Pu2H3Cl (P-3m1)
functional: r2SCAN
colour CIELAB (L*): 62
colour CIELAB (a*): -2
colour CIELAB (b*): 14
colour CIELAB (C*): 14

Y2Ag2Al3 (C2/m)
functional: r2SCAN
colour CIELAB (L*): 77
colour CIELAB (a*): 2
colour CIELAB (b*): 2
colour CIELAB (C*): 3

Ir2AuSi4 (R-3m)
functional: r2SCAN
colour CIELAB (L*): 73
colour CIELAB (a*): 4
colour CIELAB (b*): -3
colour CIELAB (C*): 5

PdPt3Se8 (R-3m)
functional: r²SCAN+rVV10
colour CIELAB (L*): 74
colour CIELAB (a*): 0.00
colour CIELAB (b*): -1
colour CIELAB (C*): 1

TiMo2Se2S4 (P3m1)
functional: r²SCAN+rVV10
colour CIELAB (L*): 67
colour CIELAB (a*): -2
colour CIELAB (b*): -7
colour CIELAB (C*): 7

La2Ir3AlSi4 (P-4m2)
functional: r2SCAN
colour CIELAB (L*): 73
colour CIELAB (a*): 3
colour CIELAB (b*): 6
colour CIELAB (C*): 7

Sr2RhAg2 (C2/m)
functional: r2SCAN
colour CIELAB (L*): 76
colour CIELAB (a*): 0.00
colour CIELAB (b*): 1
colour CIELAB (C*): 1

TiNiZn2 (F-43m)
functional: r2SCAN
colour CIELAB (L*): 74
colour CIELAB (a*): 4
colour CIELAB (b*): -6
colour CIELAB (C*): 7